First-principles data

crystal; space group; case; functional; remark; result
Si(111) with one H on each top Si atom; -; "etch step (*Si)2SiCl2 → the surface without it + SiCl2(g) (SiCl2 leaving; once the site has reacted with 1 HCl), 1.15 nm² surface cell"; RPBE//r2SCAN+rVV10; "r2SCAN+rVV10 missed its lab check on barriers; the saddle may be that of another motion"; "activation barrier 1.92 eV; E_a,rev (from the adsorbed products) 0.10 eV; largest cumulative energy rise from any state to a later one on the reaction and desorption pathway 1.92 eV"
gallium(III) arsenide; No. 216; ordered alloy formed by replacing 1 out of every 8 Ga atoms with Zn, F-43m Ga7ZnAs8 cell, zero net charge, (111)[11-2] shear deformation with all other strains free to relax; DFT (PBEsol); -; "shear stress (true) at 21% applied shear strain 4.22 GPa; shear stress (true) at 24.5% applied shear strain 4.58 GPa; shear stress (true) at 28% applied shear strain 4.84 GPa; shear stress (true) at 31.5% applied shear strain 4.93 GPa; shear stress (true) at 35% applied shear strain 4.83 GPa; shear stress (true) at 38.5% applied shear strain 4.61 GPa"
I dissociation step SiIOC(CH3)(CHC(CH3)(O))(ad) → SiOC(CH3)(CHC(CH3)(O))(ad) + I(ad) on the Si-terminated IrSi(011) slab (bulk cell with b < a < c); -; -; harmonic transition-state theory on RPBE//rev-vdW-DF2; -; "200 °C forward rate constant, log10(k/s⁻¹) 4.4; 300 °C forward rate constant, log10(k/s⁻¹) 5.8; 400 °C forward rate constant, log10(k/s⁻¹) 6.8; log10 of the reverse reaction rate per site in s⁻¹ at unit coverages and 300 °C 7.7"
monoclinic hafnium dioxide; No. 14; La_Hf center, charge 0, spin 1/2, about C1 symmetry, nucleus: Hf with 7 O at 2.03 to 2.22 Å, 3.12 Å from the atom with the most spin; DD-PBE0 on HSE06 geometries; -; Voronoi spin population of the atom -0.004 electrons
an O vacancy near the interface of amorphous Al2O3 on amorphous InGaZn4O7; -; 0.1 Å into the amorphous Al2O3 from interface 1, at a site bonded to 2 Al + 2 Zn, Fermi level at the VBM of amorphous InGaZn4O7, against O2 molecules; HSE06 hybrid DFT; "one site in one model; not converged with the cell's size; not checked against measurements"; formation energy (q = 0) 4.99 eV
gaseous AgBr; -; name: silver monobromide; ωB97M-V//ωB97X-D3(BJ); -; "E(cation, optimized) − E(cation, neutral geometry) -0.08 eV; energy change of the anion on relaxation from the neutral geometry -0.10 eV"
SiO on the mixed nickel/silicon-terminated NiSi (111) surface; -; -; RPBE//rev-vdW-DF2; the same calculation in rev-vdW-DF2 missed its lab check on binding energies; "harmonic free energy of adsorption at 10 Pa and 200 °C -1.35 eV; harmonic free energy of adsorption at 10 Pa and 300 °C -1.09 eV; harmonic free energy of adsorption at 10 Pa and 400 °C -0.83 eV"
the aqueous cleavage of the Si-C bond of SiF-CH2 at a corner of the cage Si4(CH2)6, whose other corners bear H (a cluster model of SiC) by acid hydrolysis with H3O⁺; -; 3 further explicit waters, etchant at 1 mol/L, an alternative to the lowest path found, direct path with no adduct; PBE0-D3(BJ)/SMD//B3LYP-D4; "this method missed its lab check; rough, as a constrained structure stands in for a saddle; probably too high, as the hydronium must stay beside the bond"; Gibbs free energy barrier at 25 °C (largest rise from the reactants or any preceding minimum) 195.3 kJ mol⁻¹
isolated neutral N–Kr atom pair; -; lowest electronic state found, relative to the separated-atom limit; scalar-relativistic ωB97M-V; not checked against measurements; "interaction potential at an internuclear distance of 0.9 Å 74.80 eV; interaction potential at an internuclear distance of 1 Å 45.33 eV; interaction potential at an internuclear distance of 1.1 Å 27.69 eV; interaction potential at an internuclear distance of 1.2 Å 17.23 eV; interaction potential at an internuclear distance of 1.3 Å 11.04 eV; interaction potential at an internuclear distance of 1.4 Å 7.384 eV"
low-density non-crystalline SiO2; -; one triplet O2 molecule, lowest-energy site in one cell, centered 3.13 Å from the nearest atom of the pristine glass, shortest O–O contact 3.13 Å; rev-vdW-DF2 on r2SCAN+rVV10 geometries; "not checked against measurements; the glass is a bond-switching model; the search can miss sites where the gas takes an electron or reacts"; gas insertion energy E_ins (w.r.t. the free gas, negative for binding) -0.22 eV
low-density non-crystalline InGaZnO4 (mass density 5.24 g/cm³); -; "O atom (bonded to 2 In, 1 Ga and 1 Zn; 3.28 Å from the defect) at an O vacancy holding one H (charge +1; as H on metal; the missing O was bonded to 2 In and 1 Ga; nearest metals In at 2.0 Å, Ga at 2.0 Å, In at 2.1 Å, Ga at 3.0 Å and In at 3.5 Å)"; HSE06 on r2SCAN geometries; "such values missed their lab check; a learned potential made the glass"; ¹⁷O QCC (C_Q) -2.15 MHz
[RuF(OH)2(H2O)3]⁺ dissolved in water; -; octahedral, S = 1; ωB97M-V/SMD//B3LYP-D4 with no outer waters; -; "Ru-F bond order (Wiberg) 0.61; Wiberg bond order of the Ru–hydroxide bond 0.83; minimum Ru–water Wiberg bond order 0.27; largest Ru–water Wiberg bond order 0.32"
ordered Hf0.5Zr0.5O2; No. 7; V_O–F_O complex, polar orthorhombic phase, Hf and Zr in alternate (001) planes, charge +1, on the O site with 2 Hf at 2.12 to 2.24 Å and 2 Zr at 2.15 to 2.26 Å and the O site with 2 Hf at 2.04 to 2.13 Å and 1 Zr at 2.17 Å, atom: Hf with 5 O at 2.09 to 2.15 Å and 1 F at 2.15 Å, 2.0 Å from the defect; HSE06 ΔSCF on r2SCAN geometries; "such values missed their lab check, which had only other elements; the frozen core may make Hf's shifts 10 to 20% too large"; ΔE_B(Hf 4f) relative to the perfect crystal -0.10 eV
the reaction RuF5(g) + 5/3 NH3(g) → Ru(s) + 5/6 N2(g) + 5 HF(g); -; -; ωB97M(2) with measured sublimation enthalpies; the same calculation in ωB97M-V missed its lab check; ΔH_298K for the reaction -4.70 eV
fluorinated β-Ga2O3(010), with 11.6 F per nm²; -; reaction Ga* + 3 F* + HCl(g) → Ga vacancy + GaF2Cl(g) + HF(g) at a top Ga atom (originally bonded to 3 F and 2 O), 1.37 nm² cell; HSE06-D3(BJ)//r2SCAN+rVV10; "r2SCAN+rVV10 missed its lab check on which materials etch; the surface is metastable, as it has a lower form"; overall reaction energy per atom removed 3.88 eV
β-Si3N4(0001) surface with 6.0 NH2 groups and 6.0 NH groups per nm²; -; "etch step (*N)ZrF3 + HF(g) → *NH + ZrF4(g) (HF breaking the last Zr-N back bond; once the site has reacted with 2 HF; Zr in place of the reacting Si atom; the site also has a dative bond to *NH2), 1.50 nm² surface cell"; transition-state theory on RPBE//r2SCAN+rVV10; "r2SCAN+rVV10 missed its lab check on barriers; a lower adsorbed state, with the proton already passed, may exist; the products lie above the transition state"; "log₁₀ of the surface reaction rate constant k (s⁻¹) from the adsorbed state at 25 °C -3.0; log₁₀ of the surface reaction rate constant k (s⁻¹) from the adsorbed state at 250 °C 3.7; log₁₀ of the surface reaction rate constant k (s⁻¹) from the adsorbed state at 600 °C 7.2"
4H-SiC; P63mc; La on Si's site, 4H polytype, quasi-cubic (k) Si site, charge -1, no free-carrier scattering, averaged over directions; PBEsol (partly with r2SCAN force constants) + T-matrix and Boltzmann transport; "the same calculation in r2SCAN missed its lab check on dopants that give free carriers; the defect's scattering is probably a little low; from a small supercell, whose images affect the defect strongly"; "critical defect concentration for a 10% drop in κ_L at 300 K 1.5e+18 per cm³; critical defect concentration for a 50% drop in κ_L at 300 K 2.7e+19 per cm³"
clean W(110) vs. amorphous SiO2 with 4.1 OH/nm²; -; "initial uptake of tricarbonyl(trimethylenemethane)ruthenium after the inhibitor acetic acid (100 Pa; a layer with a one-molecule gap in each cell wherever it stays), precursor gas at 10 Pa"; transition-state theory on r2SCAN+rVV10 (no better than guessing on published processes); "this method missed its lab check on sticking probabilities; first steps on ideal surfaces, not a film's selectivity; one patch of a glass that a learned potential made; the limits are for a further step that takes 1 s or no time; the reference surface relaxed to a lower form; the slab has a lower form; this approach missed its lab check on selectivity; uptake on W(110) is rough"; "lower bound on the orders of magnitude by which uptake is faster on W(110) than on SiO2 at 250 °C -12.0; orders of magnitude by which uptake on W(110) is faster than on SiO2 at 250 °C, upper limit -9.8"
isolated neutral Ga–Rb atom pair; -; most stable electronic state found; scalar-relativistic r2SCAN; -; "highest occupied molecular orbital energy at a separation of 2 Å -2.81 eV; highest occupied molecular orbital energy at a separation of 2.2 Å -2.69 eV; highest occupied molecular orbital energy at a separation of 2.4 Å -2.59 eV; highest occupied molecular orbital energy at a separation of 2.6 Å -2.50 eV; highest occupied molecular orbital energy at a separation of 2.8 Å -2.40 eV"
hydrogenated amorphous silicon, with 10% H (modelled as H12Si108); -; reaction Si-Si + HF → Si-F + H-Si of one molecule with one Si-Si bond, at one 2.45 Å bond picked for a low transition state, with the attacked Si bonded to 4 Si, and the leaving Si to 4 Si at angles of 102°, 114° and 118° to the bond, with the molecule beside it, before it reacts; r2SCAN+rVV10; a learned potential made the glass; "partial charge of the attacked silicon from Bader analysis -0.02 e; Bader charge on the leaving Si atom 0.10 e; net Bader charge on the reacting molecule's F -0.80 e; Bader charge of the transferred hydrogen 0.67 e"
organosilicate glass (SiCOH) with CH2 as a quarter of its bridges (modelled as Si32C16O48H32); -; reaction Si-O + HF → Si-F + H-O of one molecule with one Si-O bond, at one 1.63 Å bond picked for a low transition state, with the attacked Si bonded to 3 O and 1 C, and the leaving O to 2 Si at an angle of 138° to the bond, with the molecule beside it, before it reacts; r2SCAN+rVV10; the glass is a bond-switching model; "partial charge of the attacked silicon from Bader analysis 3.13 e; Bader charge on the leaving O atom -1.63 e; net Bader charge on the reacting molecule's F -0.78 e; Bader charge of the transferred hydrogen 0.74 e"
the gas-phase reaction Ga(iPr-amd) + H2O → Ga(OH) + HiPr-amd; -; iPr-amd: N,N'-diisopropylacetamidinato; transition-state theory on r2SCAN-D4//PBE0-D3(BJ); "not checked against measurements; the saddle lies below the separated products; the reactants first form a complex; the barrier from the reactants' complex may be much higher"; "log10 of the rate per molecule in s⁻¹ at a co-reactant partial pressure of 100 Pa and 200 °C 3.9; log10 of the rate per molecule in s⁻¹ at a co-reactant partial pressure of 100 Pa and 300 °C 3.5; log10 of the rate per molecule in s⁻¹ at a co-reactant partial pressure of 100 Pa and 400 °C 3.2"
acetic acid adsorbed on amorphous Al2O3 with 7.2 F per nm²; -; molecularly adsorbed at 0.90 per nm²; HSE06-D3//r2SCAN+rVV10; "not checked against measurements; one small patch, and a learned potential made the glass; the surface is metastable, as it has a lower form"; energy of adsorption, negative when adsorption is favorable -1.76 eV
gas-phase dissociative electron attachment e⁻ + AlMe(SiH3) → Al(SiH3) + CH3⁻; -; -; r2SCAN-D4//ωB97X-D3(BJ); not checked against measurements; reaction threshold energy from thermochemistry at 0 K 2.35 eV